DFT results

PET-OMAD-S+D3(BJ) (machine-learned potential) predicts that antifluorite Li2Se (space group Fm-3m) has a shear modulus (VRH average) of 27.86 GPa, a modulus of elasticity (Hill average) of 66.76 GPa, a C11 of 69.74 GPa, a C12 of 20.42 GPa, a C44 of 30.23 GPa and a Voigt-Reuss-Hill Poisson ratio ν_VRH of 0.198.